Computed values

## sodium lithium protactinium sulfide NaLi3Pa2S6 (C2/m, no. 12)
r2SCAN meta-GGA results
magnitude of the Pa spin magnetic moment with spin-orbit coupling: 0.65 μ_B

## lead osmium oxide PbOsO3 (Fd-3m, no. 227)
r2SCAN meta-GGA results
magnitude of the Os spin magnetic moment with spin-orbit coupling: 0.74 μ_B

## NiPtB2O6 (R-3, no. 148)
r2SCAN+U results
magnitude of the Ni spin magnetic moment with spin-orbit coupling: 1.73 μ_B
total spin magnetic moment with spin-orbit coupling: 2.00 μB per formula unit

## Cu2Ba2Te4O11Br2 (P-1, no. 2)
r2SCAN meta-GGA results
magnitude of the Cu spin magnetic moment with spin-orbit coupling: 0.67 μ_B

## titanium manganese platinum antimonide Ti2MnPtSb2 (R3m, no. 160)
r2SCAN meta-GGA results
magnitude of the Mn spin magnetic moment with spin-orbit coupling: 2.47 μ_B
total spin magnetic moment with spin-orbit coupling: 0.99 μB per formula unit

## PaMnSi2O8 (I-4m2, no. 119)
r2SCAN+U results
magnitude of the Mn spin magnetic moment with spin-orbit coupling: 3.74 μ_B
total spin magnetic moment with spin-orbit coupling: 4.02 μB per formula unit

## Sc-Hf-In compound ScHfIn2 (P4/mmm, no. 123)
r2SCAN meta-GGA results
magnitude of the Sc spin magnetic moment with spin-orbit coupling: 0.44 μ_B

## potassium lead neptunium chloride K2PbNpCl8 (P2/m, no. 10)
r2SCAN+U results
magnitude of the Np spin magnetic moment with spin-orbit coupling: 2.73 μ_B
total spin magnetic moment with spin-orbit coupling: 2.87 μB per formula unit

## actinium nickel manganese oxide Ac3Ni2MnO9 (P-3m1, no. 164)
r2SCAN+U results
magnitude of the Ni spin magnetic moment with spin-orbit coupling: 1.44 μ_B
magnitude of the Mn spin magnetic moment with spin-orbit coupling: 2.81 μ_B
total spin magnetic moment with spin-orbit coupling: 6.00 μB per formula unit

## cesium uranium chloride Cs3UCl8 (P63mc, no. 186)
r2SCAN+U results
magnitude of the U spin magnetic moment with spin-orbit coupling: 0.99 μ_B
total spin magnetic moment with spin-orbit coupling: 0.91 μB per formula unit

## Na2NpCl6 (P42/mnm)
r2SCAN+rVV10 results
magnitude of the Np spin magnetic moment with spin-orbit coupling: 2.72 μ_B
total spin magnetic moment with spin-orbit coupling: 2.87 μB per formula unit

## Gd-Pt compound GdPt3 (Pm-3m, no. 221)
r2SCAN meta-GGA results
magnitude of the Gd spin magnetic moment with spin-orbit coupling: 6.97 μ_B

## La5YSn3 (P63/mcm)
r2SCAN meta-GGA results
magnitude of the Y spin magnetic moment with spin-orbit coupling: 0.63 μ_B
total spin magnetic moment with spin-orbit coupling: 5.18 μB per formula unit

## Tl2CuI2F2 (P-1)
r2SCAN+rVV10 results
magnitude of the Cu spin magnetic moment with spin-orbit coupling: 0.56 μ_B

## Mn-Pd-Cu-Au compound MnPd2Cu2Au (Pmc21, no. 26)
r2SCAN meta-GGA results
magnitude of the Mn spin magnetic moment with spin-orbit coupling: 4.10 μ_B

## cesium plutonium chloride CsPu2Cl7 (Cmmm, no. 65)
r2SCAN+U results
magnitude of the Pu spin magnetic moment with spin-orbit coupling: 4.55 μ_B

## Ba-Fe-Sn compound BaFeSn3 (I4mm, no. 107)
r2SCAN meta-GGA results
magnitude of the Fe spin magnetic moment with spin-orbit coupling: 2.56 μ_B

## Pu3O8 (Cmc21)
r2SCAN+U results
magnitude of the O spin magnetic moment with spin-orbit coupling: 0.12 μ_B

## strontium scandium tungsten oxide Sr2ScWO6 (R-3, no. 148)
r2SCAN+U results
magnitude of the W spin magnetic moment with spin-orbit coupling: 0.40 μ_B

## bismuth ruthenium oxide Bi7Ru3O18 (Cm, no. 8)
r2SCAN meta-GGA results
magnitude of the Ru spin magnetic moment with spin-orbit coupling: 1.23 μ_B

## NaFeUN3 (P21/m)
r2SCAN meta-GGA results
magnitude of the Fe spin magnetic moment with spin-orbit coupling: 2.22 μ_B
magnitude of the U spin magnetic moment with spin-orbit coupling: 0.88 μ_B

## Co-In-Sn compound CoIn2Sn (Cmcm, no. 63)
r2SCAN meta-GGA results
magnitude of the Co spin magnetic moment with spin-orbit coupling: 0.73 μ_B
total spin magnetic moment with spin-orbit coupling: 0.58 μB per formula unit

## InCrTeO6 (P-31c)
r2SCAN+U results
magnitude of the Cr spin magnetic moment with spin-orbit coupling: 2.41 μ_B

## SrPaMo2O8 (I-4)
r2SCAN+U results
magnitude of the Pa spin magnetic moment with spin-orbit coupling: 0.17 μ_B
total spin magnetic moment with spin-orbit coupling: 2.98 μB per formula unit

## potassium copper uranium telluride KCuUTe3 (Cmcm, no. 63)
r2SCAN+rVV10 results
magnitude of the U spin magnetic moment with spin-orbit coupling: 2.03 μ_B

## CsPuO4 (P21/c)
r2SCAN meta-GGA results
magnitude of the Pu spin magnetic moment with spin-orbit coupling: 0.90 μ_B

## chromium niobium iodide CrNbI6 (Cm, no. 8)
r2SCAN+U+rVV10 results
magnitude of the Cr spin magnetic moment with spin-orbit coupling: 3.40 μ_B
magnitude of the Nb spin magnetic moment with spin-orbit coupling: 1.06 μ_B

## manganese rhenium fluoride MnReF6 (R-3, no. 148)
r2SCAN+U results
magnitude of the Mn spin magnetic moment with spin-orbit coupling: 4.26 μ_B
magnitude of the Re spin magnetic moment with spin-orbit coupling: 1.44 μ_B
total spin magnetic moment with spin-orbit coupling: 2.06 μB per formula unit

## barium plutonium fluoride BaPuF5 (P4/mmm, no. 123)
r2SCAN meta-GGA results
magnitude of the Pu spin magnetic moment with spin-orbit coupling: 4.36 μ_B

## indium chromium tin chloride InCrSn2Cl8 (P-1, no. 2)
r2SCAN+U+rVV10 results
magnitude of the Cr spin magnetic moment with spin-orbit coupling: 2.72 μ_B
total spin magnetic moment with spin-orbit coupling: 3.00 μB per formula unit

## americium titanium oxide Am2TiO4 (I4/mmm, no. 139)
r2SCAN+U results
magnitude of the Am spin magnetic moment with spin-orbit coupling: 5.72 μ_B
magnitude of the Ti spin magnetic moment with spin-orbit coupling: 0.38 μ_B
total spin magnetic moment with spin-orbit coupling: 13.67 μB per formula unit

## NpGe2F8 (C2/m, no. 12)
r2SCAN+rVV10 results
magnitude of the Np spin magnetic moment with spin-orbit coupling: 2.41 μ_B
total spin magnetic moment with spin-orbit coupling: 2.88 μB per formula unit